Simulation summary

At the HSE06 + SOC level, an In$_{0.3125}$Al$_{0.375}$Ga$_{0.3125}$As/In$_{0.0625}$Ga$_{0.9375}$As$_{0.8125}$P$_{0.1875}$ heterostructure (substrate: GaAs(001)) shows a conduction band offset E$_{c}$(In$_{0.0625}$Ga$_{0.9375}$As$_{0.8125}$P$_{0.1875}$) − E$_{c}$(In$_{0.3125}$Al$_{0.375}$Ga$_{0.3125}$As) of -0.025 eV, a valence band offset E$_{v}$(In$_{0.3125}$Al$_{0.375}$Ga$_{0.3125}$As) − E$_{v}$(In$_{0.0625}$Ga$_{0.9375}$As$_{0.8125}$P$_{0.1875}$) of -0.029 eV, a theoretical E$_{g}$(In$_{0.3125}$Al$_{0.375}$Ga$_{0.3125}$As) of 1.446 eV and a theoretical E$_{g}$(In$_{0.0625}$Ga$_{0.9375}$As$_{0.8125}$P$_{0.1875}$) of 1.393 eV.